Calculated properties

We ran LAK on r2SCAN geometries on an O atom (bonded to 1 In, 1 Ga and 2 Zn; to 2 Ga and 1 Zn without the defect; 3.62 Å from the defect) at interstitial H (charge -1; as a hydroxyl; nearest metals Ga at 2.3 Å, In at 2.5 Å, Ga at 2.5 Å, In at 2.6 Å and In at 2.9 Å) in non-crystalline In–Ga–Zn oxide with [In]:[Ga]:[Zn] = 3:2:1 (remark: such values missed their lab check; a learned potential made the glass; metals trap two of the electrons, and in HSE06 such forms are almost never as stable as charge +1; includes a lasting rearrangement of the glass) and found that its oxygen-17 quadrupolar coupling C_Q is 3.04 MHz.

We ran HSE06 on r2SCAN geometries on an O atom (bonded to 2 In and 1 Ga; 3.73 Å from the defect) at an O vacancy holding one H (charge -1; as H on metal; the missing O was bonded to 3 In and 1 Ga; nearest metals Ga at 1.8 Å, In at 2.2 Å, In at 2.4 Å, In at 2.7 Å and Ga at 2.8 Å) in amorphous InGaO_x (In/Ga = 1/2) (remark: such values missed their lab check; a learned potential made the glass; metals trap two of the electrons, and in HSE06 such forms are almost never as stable as charge +1; includes a lasting rearrangement of the glass) and found that its oxygen-17 quadrupolar coupling C_Q is 6.48 MHz.

When an O atom (bonded to 1 Ga and 2 Zn; 3.54 Å from the defect) at an O vacancy holding one H (charge +1; as H on metal; the missing O was bonded to 2 In and 1 Ga; nearest metals Ga at 1.9 Å, In at 1.9 Å, In at 2.5 Å, Ga at 2.9 Å and Zn at 3.0 Å) in non-crystalline In–Ga–Zn oxide with [In]:[Ga]:[Zn] = 2:3:1 is calculated with HSE06 on r2SCAN geometries (remark: such values missed their lab check; a learned potential made the glass), the oxygen-17 quadrupolar coupling C_Q is 5.04 MHz.

When an O atom (bonded to 2 Ga and 1 Zn; 2.88 Å from the defect) at an O vacancy with one H 2.5 Å away (charge -1; as H on metal; the missing O was bonded to 4 In; the metals nearest to the vacant site are In at 1.9 Å, In at 2.0 Å, In at 2.5 Å, In at 2.7 Å and Ga at 3.6 Å) in low-density a-InGaZnO4 (ρ = 5.53 g/cm³) is calculated with LAK on r2SCAN geometries (remark: such values missed their lab check; a learned potential made the glass; metals trap two of the electrons, and in HSE06 such forms are almost never as stable as charge +1; includes a lasting rearrangement of the glass), the oxygen-17 quadrupolar coupling C_Q is 5.56 MHz.

We ran HSE06 on r2SCAN geometries on an O atom (bonded to 4 In; 3.03 Å from the defect) at an O vacancy (charge 0; the missing O was bonded to 2 In and 1 Zn; nearest metals Zn at 1.7 Å, In at 2.1 Å, In at 2.5 Å, Zn at 2.7 Å and In at 3.0 Å) in amorphous In-Zn oxide (In:Zn = 5:1) (remark: such values missed their lab check; a learned potential made the glass; it may ionize in a larger cell) and found that its oxygen-17 quadrupolar coupling C_Q is 3.09 MHz.

We ran LAK on r2SCAN geometries on an O atom (bonded to 4 Zn; 3.27 Å from the defect) at an O vacancy with one H 2.7 Å away (charge -1; as H on metal; the missing O was bonded to 4 Zn; the metals nearest to the vacant site are Zn at 1.6 Å, Zn at 1.7 Å, Zn at 1.7 Å, Zn at 2.8 Å and Zn at 3.1 Å) in amorphous InZnO_x (In/Zn = 1/5) (remark: such values missed their lab check; a learned potential made the glass; metals trap two of the electrons, and in HSE06 such forms are almost never as stable as charge +1) and found that its oxygen-17 quadrupolar coupling C_Q is -1.74 MHz.

We ran HSE06 on r2SCAN geometries on an O atom (bonded to 2 Ga and 1 Zn; 2.42 Å from the defect) (the lower in coupling of 2 such) at interstitial H (charge -1; as a hydroxyl; nearest metals Ga at 2.5 Å, Zn at 2.6 Å, Ga at 2.7 Å, Zn at 2.8 Å and Ga at 3.0 Å) in amorphous GaZnO_x (Ga/Zn = 5/1) (remark: such values missed their lab check; a learned potential made the glass; metals trap two of the electrons) and found that its oxygen-17 quadrupolar coupling C_Q is 4.71 MHz.

We ran r2SCAN on an O atom (bonded to 4 Zn; 3.04 Å from the defect) at interstitial H (charge -1; as H on metal; nearest metals Zn at 1.6 Å, Zn at 1.7 Å, Zn at 2.4 Å, Zn at 2.4 Å and Zn at 3.0 Å) in amorphous GaZnO_x (Ga/Zn = 1/5) (remark: such values missed their lab check; a learned potential made the glass; usually not the lowest form at this charge) and found that its oxygen-17 quadrupolar coupling C_Q is -3.13 MHz and its quadrupolar asymmetry parameter η_Q is 0.35.

When an O atom (bonded to 2 Ga and 1 Zn; 2.55 Å from the defect) at an O vacancy (charge +2; the missing O was bonded to 2 Ga and 1 Zn; nearest metals Ga at 2.1 Å, Zn at 2.1 Å, Ga at 2.5 Å, Zn at 2.8 Å and Ga at 3.1 Å) in amorphous GaZnO_x (Ga/Zn = 2/1) is calculated with HSE06 on r2SCAN geometries (remark: such values missed their lab check; a learned potential made the glass; includes a lasting rearrangement of the glass), the oxygen-17 quadrupolar coupling C_Q is 6.48 MHz.

When an O atom (bonded to 1 In, 2 Ga and 1 Zn at 1.89 to 2.53 Å) in non-crystalline In–Ga–Zn oxide with [In]:[Ga]:[Zn] = 2:1:3 (melt-quench model no. 6, without defects) is calculated with r2SCAN with semicore states (remark: such values missed their lab check; a learned potential made the glass), the oxygen-17 quadrupolar coupling C_Q is -4.24 MHz.

We ran HSE06 on r2SCAN geometries on an O atom (bonded to 1 Ga and 2 Zn; 3.16 Å from the defect) at interstitial H (charge -1; as a hydroxyl; nearest metals Ga at 2.4 Å, Zn at 2.5 Å, Zn at 2.5 Å, Zn at 2.7 Å and Zn at 2.7 Å) in amorphous Ga-Zn oxide (Ga:Zn = 1:2) (remark: such values missed their lab check; a learned potential made the glass; metals trap two of the electrons, and in HSE06 such forms are almost never as stable as charge +1; includes a lasting rearrangement of the glass) and found that its oxygen-17 quadrupolar coupling C_Q is 5.12 MHz.

We ran LAK on r2SCAN geometries on an O atom (bonded to 3 In; 1.89 Å from the defect) at interstitial H (charge +1; as a hydroxyl; nearest metals In at 2.5 Å, Zn at 2.5 Å, In at 2.6 Å, In at 2.8 Å and In at 3.0 Å) in non-crystalline In–Ga–Zn oxide with [In]:[Ga]:[Zn] = 4:1:1 (remark: such values missed their lab check; a learned potential made the glass) and found that its oxygen-17 quadrupolar coupling C_Q is 2.87 MHz.

When an O atom (bonded to 3 Ga; 2.43 Å from the defect) at an O vacancy holding one H (charge -1; as H on metal; the missing O was bonded to 1 In and 2 Ga; nearest metals Ga at 1.7 Å, In at 1.8 Å, Ga at 2.2 Å, Ga at 3.2 Å and Ga at 3.3 Å) in amorphous InGaO_x (In/Ga = 1/5) is calculated with LAK on r2SCAN geometries (remark: such values missed their lab check; a learned potential made the glass; metals trap two of the electrons, and in HSE06 such forms are almost never as stable as charge +1), the oxygen-17 quadrupolar coupling C_Q is 3.99 MHz.

When an O atom (bonded to 3 In and 1 Zn; 3.91 Å from the defect) at interstitial H (charge +1; as a hydroxyl; nearest metals Zn at 2.2 Å, In at 2.6 Å, In at 2.7 Å, In at 2.7 Å and In at 2.9 Å) in amorphous InZnO_x (In/Zn = 1/1) is calculated with LAK on r2SCAN geometries (remark: such values missed their lab check; a learned potential made the glass), the oxygen-17 quadrupolar coupling C_Q is -2.22 MHz.

We ran r2SCAN with semicore states on an O atom (bonded to 3 In and 1 Zn at 1.92 to 2.29 Å) in amorphous InZnO_x (In/Zn = 2/1) (melt-quench model no. 4, without defects) (remark: such values missed their lab check; a learned potential made the glass) and found that its oxygen-17 quadrupolar coupling C_Q is 3.38 MHz.

When an O atom (bonded to 2 Ga and 1 Zn; 1.93 Å from the defect) at an O vacancy (charge +2; the missing O was bonded to 1 Ga and 3 Zn; nearest metals Ga at 2.2 Å, Zn at 2.7 Å, Zn at 2.8 Å, Zn at 2.8 Å and Zn at 3.1 Å) in amorphous GaZnO_x (Ga/Zn = 1/1) is calculated with HSE06 on r2SCAN geometries (remark: such values missed their lab check; a learned potential made the glass; includes a lasting rearrangement of the glass; the sign means little, as η is near 1), the oxygen-17 quadrupolar coupling C_Q is -4.55 MHz.